DFT results

With AM05, we obtain for the (1 1 0) face of δ-TiH2 (7.7 Å film) an electron work function of 2.7 eV.

Calculations on WTiNb2O8 (Pm) with LDA (remark: doubtful: it includes the strain energy of another functional's geometry) yield a ΔEf of -2.9 eV/atom.

Calculations on the neutral Sn self-interstitial in ordered Si0.5Ge0.25Sn0.25 (P-4m2) (under +2% of biaxial strain in the (001) plane, 32-atom cell, from the pure elements) with optB86b-vdW (remark: doubtful: it includes the strain energy of another functional's geometry) yield an E_f of 3.2 eV.

Calculations on a neutral vacancy on the Sc sublattice in ScInO3 (R32) (40-atom cell, from the pure elements) with LDA (remark: doubtful: it includes the strain energy of another functional's geometry) yield an E_f of 14.3 eV.

Calculations on the (11-20) surface of TlGaPAs (R3m) (6.2 Å film) with LDA yield a VBM depth below vacuum of 5.2 eV.

Calculations on the (1 1 0) face of Heusler-type Mn3Si (7.9 Å film) with PBEsol yield an electron work function of 4.9 eV.

Calculations on a neutral vacancy on the Se sublattice in ordered CdS0.75Se0.25 (P-43m) (32-atom cell) with PBE yield an average outward breathing displacement of the defect's nearest neighbours of -0.354 angstrom and a maximum host-atom displacement of 0.593 angstrom.

Calculations on a (001) film of Cu (about 14 Å thick, with Co for the outermost Cu) with PBEsol (remark: doubtful) yield an electronic DOS in a window of about ±0.2 eV centered on the Fermi energy of 0.756 states/eV per atom.

With PBE, we obtain for PtPdSi2 (Pmc21) an electronic DOS in a window of about ±0.2 eV centered on the Fermi energy of 0.275 states/eV per atom.

Calculations on As-site Si (5-fold site) in HfZrAs3Se (Cmm2) (under +3% of biaxial strain in the (110) plane (on the ordered crystal's own axes), 1 in 12) with LDA yield a substitutional energy of 1.4 eV.

Calculations on the (010) surface of TaNbO5 (P21/m) (3.8 Å film) with PET-OMAD-S (machine-learned potential) yield a surface energy σ of 0.6 J m⁻².

With rSCAN, we obtain for a neutral B antisite on the Al site (site 2 of 3) in Al3B5N8 (Cm) (32-atom cell) a calculated maximum gap around the Fermi energy of 3.475 eV and a calculated occupied-unoccupied gap of 3.475 eV.

With PBE+D3, we obtain for CaSb2 (Cmcm) an electronic DOS in a window of about ±0.4 eV centered on the Fermi energy of 0.334 states/eV per atom.

Calculations on Cd3Al2SnO8 (Cm) with PBE0@PBE yield a calculated bandgap energy of 2.9 eV.

With PBEsol, we obtain for the (11-20) surface of GaAlSb2 (R3m) (8.8 Å film) an electron affinity of 4.1 eV.

With r²SCAN, we obtain for the (11-20) surface of NaMoO2 (R-3m) (5.7 Å film) (remark: doubtful: it includes the strain energy of another functional's geometry) a surface energy σ of 0.9 J m⁻².

With PBEsol, we obtain for S substituting for N (site 1 of 2) in β-Si3N4 (P63/m) (1 in 24) a net magnetic moment of the simulation cell (spin only) of 1 μ_B and a largest atomic spin magnetic moment of 0.026 μ_B.

Calculations on AlInP2 (P-4m2) with PBE yield a mass density of 3.610 g/cm³, an average distance from each atom to its closest neighbor of 2.442 angstrom, an average distance between Al and its 4 nearest neighbours of 2.404 angstrom and an average distance between In and its 4 nearest neighbours of 2.557 angstrom.

Calculations on AgGaOS (Pmm2) with PBE+D3(BJ) yield a cell length a of 3.283 angstrom, a b-axis length of 3.639 angstrom and a unit-cell parameter c of 5.776 angstrom.

Calculations on the (0 1 0) face of SrPb (Cmcm) (12.2 Å film) with PBE yield an electronic DOS in a window of about ±0.2 eV centered on the Fermi energy of 0.411 states/eV per atom.

With PBEsol, we obtain for the (11-20) face of LaYSb2 (R-3m) (9.0 Å film) (remark: doubtful: it includes the strain energy of another functional's geometry) a surface energy σ of 1.1 J m⁻².

With MACE-MPA-0 (machine-learned potential), we obtain for ScInGe2O7 (C2) (remark: doubtful: the cell is unstable against strain in DFT) a bulk modulus B0 of 134 GPa.

With PBEsol, we obtain for the (1 1 0) face of TiAu4 (I4/m) (4.6 Å film) an electronic DOS in a window of about ±0.2 eV centered on the Fermi energy of 0.839 states/eV per atom.

With r²SCAN, we obtain for a free-standing 2D crystal of InGaSSe (R3m) (3 layers) (remark: doubtful) a VBM depth below vacuum of 5.3 eV.

Calculations on the (1 0 0) face of FeB-type HfSi (Pnma) (10.3 Å film) with LDA yield an electronic DOS in a window of about ±0.2 eV centered on the Fermi energy of 0.566 states/eV per atom.

With PBEsol, we obtain for the (11-20) face of anti-NiAs-type NbN (4.4 Å film) a surface energy σ of 2.9 J m⁻².

Calculations on the (1 1 0) face of Co (Fm-3m) (3.7 Å film) with LDA yield an electron work function of 4.7 eV. In the lab, Co (fcc, Fm-3m) shows a work function of 5 eV.

Calculations on the (0001) face of AuAg3 (P63/mmc) (9.4 Å film) with PBEsol yield an average distance from each atom to its closest neighbor of 2.857 angstrom, a film thickness measured between the outermost atomic centers of 6.998 angstrom and a shortest interatomic distance d_min of 2.853 angstrom.

Calculations on Hg4CdSeTe4 (R3m) with Stillinger-Weber (force field) yield a volume of 33 Å³/atom.

With PBE, we obtain for the (11-20) surface of Zr4CN3 (R-3m) (4.9 Å film) an electron work function of 3.1 eV.

With r2SCAN+rVV10, we obtain for a free-standing 2D crystal of PbO (P4/nmm) (4 layers) a cleavage energy of 0.4 J m⁻².

With r²SCAN, we obtain for As-site Te (site 2 of 3) in Ca2Be4As3P (P1) (1 in 15) a cell length a of 3.858 angstrom, a b-axis length of 6.685 angstrom, a unit-cell parameter c of 7.770 angstrom, an average distance from the dopant site to its 4 nearest neighbors of 2.556 angstrom and a change in average atomic volume of 1.150 %.